Computed values

Titanium-site molybdenum in rutile TiO2 (charge 0, spin 1, about C2h symmetry, nucleus: Ti with 6 O at 1.93 to 1.98 Å, 3.58 Å from the atom with the most spin, mean of 2 alike) was studied in HSE06 hybrid DFT (remark: hardly checked against measurements for such a metal), where its smallest-magnitude principal value of the ⁴⁷Ti hyperfine tensor equals -0.68 MHz, its ⁴⁷Ti principal hyperfine coupling constant (intermediate in magnitude) equals -1.05 MHz, its ⁴⁷Ti principal hyperfine coupling constant (largest in magnitude) equals -1.71 MHz and its core contribution to A_iso(⁴⁷Ti) equals 0.74 MHz.

The titanium–zirconium complex (Ti_Hf–Zr_Hf) in monoclinic HfO2 (space group P2_1/c) (charge +1, spin 1/2, about C1 symmetry, nucleus: Ti with 7 O at 1.88 to 2.24 Å, part of the defect, 2.06 Å from the atom with the most spin) was studied in HSE06 hybrid DFT (remark: transition-metal guests' couplings missed their lab check; much of the isotropic part may be the PAW potential's error; the orbital term is left out, and may be large), where its smallest-magnitude principal value of the ⁴⁷Ti hyperfine tensor equals 2.72 MHz, its ⁴⁷Ti principal hyperfine coupling constant (intermediate in magnitude) equals 3.48 MHz, its ⁴⁷Ti principal hyperfine coupling constant (largest in magnitude) equals 3.67 MHz and its core contribution to A_iso(⁴⁷Ti) equals -1.89 MHz.

O on N's site next to Ti on Al's site in wurtzite AlN (space group P63mc) (charge 0, spin 1, about Cs symmetry, nucleus: Ti with 3 N at 2.06 to 2.14 Å and 1 O at 2.16 Å, part of the defect and with the most spin) was studied in HSE06 hybrid DFT (remark: transition-metal guests' couplings missed their lab check; much of the isotropic part may be the PAW potential's error; the orbital term is left out, and may be large), where its smallest-magnitude principal value of the ⁴⁷Ti hyperfine tensor equals 28.1 MHz, its ⁴⁷Ti principal hyperfine coupling constant (intermediate in magnitude) equals 34.8 MHz, its ⁴⁷Ti principal hyperfine coupling constant (largest in magnitude) equals 37.5 MHz and its core contribution to A_iso(⁴⁷Ti) equals 47.3 MHz.

Sc on Mg's site next to Ti on Mg's site in MgO (space group Fm-3m) (charge +1, spin 1, about C2v symmetry, nucleus: Ti with 6 O at 2.13 to 2.16 Å, part of the defect and with the most spin) was studied in HSE06 hybrid DFT (remark: transition-metal guests' couplings missed their lab check; much of the isotropic part may be the PAW potential's error; the orbital term is left out, and may be large), where its smallest-magnitude principal value of the ⁴⁷Ti hyperfine tensor equals 24.1 MHz, its ⁴⁷Ti principal hyperfine coupling constant (intermediate in magnitude) equals 41.0 MHz, its ⁴⁷Ti principal hyperfine coupling constant (largest in magnitude) equals 42.4 MHz and its core contribution to A_iso(⁴⁷Ti) equals 47.1 MHz.